DFT results

| formula | space group | theory | result | experiment |
|---|---|---|---|---|
| Na2LiPd2 | I4/mmm, no. 139 | DFT (r2SCAN) | density 4.69 g/cm³; energy above competing phases 86 meV/atom; cohesive energy 2.53 eV/atom; states at Fermi level 0.26 per eV per atom | - |
| NaCeGe2N4 | I-4, no. 82 | DFT (r2SCAN) | density 5.70 g/cm³; energy above competing phases 32 meV/atom; cohesive energy 4.66 eV/atom | - |
| Ir2Si | P-3m1 | r2SCAN+rVV10 | density 16.85 g/cm³; energy above competing phases 170 meV/atom; cohesive energy 7.05 eV/atom; states at Fermi level 0.35 per eV per atom | Ir2Si (Pnma): density = 17.066 g/cm³ (X-ray) |
| GaAl2As3 | P3m1 | r2SCAN+rVV10 | density 4.26 g/cm³; energy above competing phases 2 meV/atom; cohesive energy 3.83 eV/atom | - |
| Ag2Au7Al3O6 | C2/m | DFT (r2SCAN) | density 12.36 g/cm³; energy above competing phases 44 meV/atom; cohesive energy 4.59 eV/atom; states at Fermi level 0.15 per eV per atom | - |
| NaTi7N8 | Fm-3m | DFT (r2SCAN) | density 5.08 g/cm³; energy above competing phases 25 meV/atom; cohesive energy 6.26 eV/atom; states at Fermi level 0.34 per eV per atom | - |
| HfSnO3 | R-3, no. 148 | DFT (r2SCAN) | density 6.37 g/cm³; energy above competing phases 119 meV/atom; cohesive energy 6.35 eV/atom | - |
| Hf2CoBi | P4/nmm, no. 129 | DFT (r2SCAN) | density 11.92 g/cm³; energy above competing phases 132 meV/atom; cohesive energy 5.14 eV/atom; states at Fermi level 0.60 per eV per atom | - |
| ScMn2 | Cmcm | DFT (r2SCAN) | density 5.12 g/cm³; energy above competing phases 7 meV/atom; cohesive energy 3.63 eV/atom; states at Fermi level 0.76 per eV per atom | - |
| Fr2O | Pnma, no. 62 | r2SCAN+rVV10 | density 7.67 g/cm³; energy above competing phases 53 meV/atom | - |
| Ca3SiBr2 | I4/mmm, no. 139 | r2SCAN+rVV10 | density 3.06 g/cm³; cohesive energy 3.70 eV/atom; states at Fermi level 0.239 per eV per atom | - |
| ordered inverse spinel Mg2SnO4 | P4122, no. 91 | DFT (r2SCAN) | density 4.76 g/cm³; energy above competing phases -11 meV/atom; cohesive energy 5.09 eV/atom | Mg2SnO4 (Fd-3m): density = 4.74 g/cm³ |
| V3O7 | C2/c | r2SCAN+rVV10 | density 4.42 g/cm³; energy above competing phases 30 meV/atom; cohesive energy 6.01 eV/atom | - |
| Y5Cu4Zr10N20 | C2/m, no. 12 | DFT (r2SCAN) | density 5.80 g/cm³; cohesive energy 6.35 eV/atom; states at Fermi level 0.30 per eV per atom | - |
| Zn5Ni24FeO30 | C2/m, no. 12 | r2SCAN+U | density 6.77 g/cm³; energy above competing phases 27 meV/atom | - |
| WReO6 | P4/mmm, no. 123 | DFT (r2SCAN) | density 7.22 g/cm³; energy above competing phases 30 meV/atom; cohesive energy 6.08 eV/atom; states at Fermi level 0.17 per eV per atom | - |
| Ti4O5 | I4/m, no. 87 | DFT (PBEsol) | density 5.10 g/cm³; energy above competing phases 39 meV/atom; states at Fermi level 0.39 per eV per atom | - |
| Lu3MgAs3Te | P-3m1, no. 164 | r2SCAN+rVV10 | density 7.56 g/cm³; energy above competing phases 172 meV/atom; cohesive energy 4.77 eV/atom; states at Fermi level 0.26 per eV per atom | - |
| Ca8HgGe15O40 | P1, no. 1 | r2SCANh | density 5.33 g/cm³ | - |
| NaSr15Ir8Ta8O48 | P1 | DFT (r2SCAN) | density 8.40 g/cm³; energy above competing phases 20 meV/atom | - |
| BiTe | Pm, no. 6 | r2SCAN+rVV10 | density 8.11 g/cm³; energy above competing phases 45 meV/atom; cohesive energy 2.71 eV/atom; states at Fermi level 0.35 per eV per atom | BiTe (tsumoite, hexagonal, P-3m1): density = 8.16 g/cm³ |
| Mg2ZnO3 | I4/mmm, no. 139 | DFT (r2SCAN) | density 4.75 g/cm³; energy above competing phases 32 meV/atom; cohesive energy 4.73 eV/atom | - |
| ZrGe2Te4 | Cmmm, no. 65 | r2SCAN+rVV10 | density 6.07 g/cm³; energy above competing phases 76 meV/atom; cohesive energy 3.88 eV/atom | - |
| Y2Zr4C3N3 | P3m1 | DFT (r2SCAN) | density 6.41 g/cm³; energy above competing phases 55 meV/atom; cohesive energy 7.14 eV/atom; states at Fermi level 0.15 per eV per atom | - |
| TaPt6Cu2 | P-31m, no. 162 | DFT (r2SCAN) | density 18.36 g/cm³; energy above competing phases 150 meV/atom; cohesive energy 5.85 eV/atom; states at Fermi level 0.56 per eV per atom | - |
| Ni3In2Sb | Immm, no. 71 | DFT (LDA) | density 9.06 g/cm³; energy above competing phases 50 meV/atom; states at Fermi level 0.65 per eV per atom | - |
| Mg2Sn5Te8 | P-3m1, no. 164 | DFT (r2SCAN) | density 5.51 g/cm³; energy above competing phases 63 meV/atom; cohesive energy 2.93 eV/atom; states at Fermi level 0.41 per eV per atom | - |
| Sb2O3 | Pccn, no. 56 | r2SCAN+rVV10 | density 5.94 g/cm³; energy above competing phases -35 meV/atom; cohesive energy 4.28 eV/atom | density = 5.67 g/cm³ (valentinite, listed as specific gravity); Sb2O3 (phase not stated): cohesive energy = 4.0547 eV per atom (0 K) |
| NaWO3 | C2/m, no. 12 | DFT (r2SCAN) | density 7.16 g/cm³; energy above competing phases 40 meV/atom; cohesive energy 5.77 eV/atom; states at Fermi level 0.15 per eV per atom | - |
| NiCu2N | P4/mmm | DFT (r2SCAN) | density 6.29 g/cm³; energy above competing phases 274 meV/atom; cohesive energy 4.04 eV/atom; states at Fermi level 0.37 per eV per atom | - |
| CsRuRh3GeAs2 | Cmmm | DFT (r2SCAN) | density 7.57 g/cm³; energy above competing phases 80 meV/atom; cohesive energy 4.63 eV/atom; states at Fermi level 0.33 per eV per atom | - |
| pyrite-type PtBi2 | Pa-3 | r2SCAN+rVV10 | density 13.29 g/cm³; energy above competing phases 7 meV/atom; cohesive energy 3.97 eV/atom; states at Fermi level 0.27 per eV per atom | density = 13.526 g/cm³ (pyrite, 298 K) |